Computed values

With DFT-HSE06, we obtain for Sn_Ti (site 1 of 4) in Ti8CN4 (space group P-4m2) (substituted fraction x = 1/16) a substitution energy of 5.62 eV.
With DFT-PBEsol, we obtain for CoV2Se4 (space group C2/m) a volume of 16.0 Å³ per atom.
With DFT-PBEsol, we obtain for the (0001) facet of Cr2Mn (space group P-3m1) (12.2 Å thick) (remark: doubtful) a work function of 4.09 eV.
With DFT (LDA), we obtain for IrRh6Co7 (space group P3m1) a density of states within about 0.4 eV of the Fermi level of 1.345 states/eV per atom, a spin polarisation near the Fermi level of -1.68 % and a largest spin moment on one atom of 1.643 μB.
Calculations on Zn_Ge in Sr2Pt3Al4Ge (space group P-4m2) (substituted fraction x = 1/4) with DFT-r2SCAN (remark: doubtful) yield a substitution energy of 0.06 eV.
With r2SCAN+D3(BJ), we obtain for BiSbSSe2 (space group Pm) a density of 6.380 g/cm³, a mean distance to the nearest neighbour of 2.781 Å, a lattice constant a of 7.008 Å, a lattice constant b of 4.039 Å, a lattice constant c of 9.857 Å and a β of the conventional cell of 103.7 °.
Calculations on the (100) surface of TiV6Mn2 (space group C2/m) (17.6 Å film) with r2SCAN+rVV10 yield a density of states within about 0.2 eV of the Fermi level of 1.061 states/eV per atom.
Calculations on InSbSnS (space group R3m) with DFT-PBEsol yield a calculated band gap of 0.00 eV.
Calculations on V5Ru2 (space group C2/m) with r2SCAN+SOC yield a density of states within about 0.2 eV of the Fermi level of 0.620 states/eV per atom.
With HSE12s, we obtain for PtPd3 (space group P-6m2) a density of states within about 0.4 eV of the Fermi level of 1.258 states/eV per atom.
Calculations on a sheet of MnTeMoO6 (space group P21212) (1-layer-thick film) with rVV10 (remark: not the ground state) yield a largest spin moment on one atom of 4.222 μB.
Calculations on Mn_In^0 (site 2 of 2) in MnPt12In3 (space group P4/mmm) (simulation box of 32 atoms) with DFT-PBEsol yield a mean outward shift of the defect site's first shell of neighbours of -0.042 Å and a largest shift of a host atom of 0.069 Å.
With rev-vdW-DF2, we obtain for the (110) facet of Rh5Cu (space group P4/mmm) (7.6 Å thick) a density of states within about 0.2 eV of the Fermi level of 1.772 states/eV per atom.
With HISS, we obtain for the (001) facet of TiPt4 (space group Imma) (14.0 Å thick) a work function of 4.74 eV.
Calculations on Ti2CoIrGe2 (space group Pmc21) with DFT (LDA) (remark: doubtful: it includes the strain energy of another functional's geometry) yield an energy of mixing from TiIrGe and TiCoGe in the Pnma structure of 4.536 meV/atom.
Calculations on the (110) facet of TaWMoSi6 (space group I4mm) (9.1 Å thick) with rev-vdW-DF2 (remark: doubtful) yield a density of states within about 0.2 eV of the Fermi level of 0.511 states/eV per atom.